Within vdW-DF-C09, the (100) surface of LiCaBi [Pnma] (15.4 Å film) is found to have an electron affinity of 2.46 eV.

A sheet of GeP [R-3m] (2 layers) was studied in MS1, where its electron affinity equals 4.47 eV.

Within MS1, the (10-10) facet of AgCrTe<sub>2</sub> [R-3m] (4.5 Å thick) is found to have a work function of 4.83 eV.

A neutral W vacancy in NbWTe4 [P-3m1] (48-atom cell) was studied in LDA (remark: doubtful: the cells may differ in a second way, such as a distortion that only some of them made, so their differences needn't come from the stated change), where its density of states within about 0.4 eV of the Fermi level equals 0.621 states/eV per atom.

Cs<sub>2</sub>MnBr<sub>6</sub> [Fm-3m] was studied in PET-OMat-S (machine-learned potential), where its lowest optical phonon at the zone centre (negative if imaginary) equals 31.13 cm⁻¹.

NiNbP<sub>2</sub> [P6<sub>3</sub>/mmc] was studied in PET-OMat-S (machine-learned potential), where its bulk modulus equals 168 GPa.

Within r2SCAN-L, a neutral Cu interstitial in CdZn5S5Se [R3] (24-atom cell) (remark: doubtful) is found to have a net spin moment of the cell of 0.335 μB and a largest spin moment on one atom of 0.056 μB.

Within N12-SX, the (11-20) surface of SrAuAs [P-6m2] (8.9 Å film) is found to have a calculated band gap of 0.72 eV.

The (10-10) facet of CoMoAs<sub>2</sub> [P6<sub>3</sub>/mmc] (5.9 Å thick) was studied in HSE (remark: doubtful: it includes the strain energy of another functional's geometry), where its surface energy equals 1.81 J/m².

LaCo<sub>3</sub>CuC [P6/mmm] was studied in HSE, where its density of states within about 0.4 eV of the Fermi level equals 0.351 states/eV per atom.

Within vdW-DF-cx, the (101) facet of Ba<sub>5</sub>Sr<sub>4</sub>Mg [P4/mmm] (12.9 Å thick) (remark: doubtful) is found to have a work function of 0.61 eV.

Within HSE, a neutral vacant F site in silver trifluoride [Im-3] (32-site supercell, μ_F at the F-rich limit) (remark: doubtful: it includes the strain energy of another functional's geometry) is found to have a formation energy of 0.74 eV.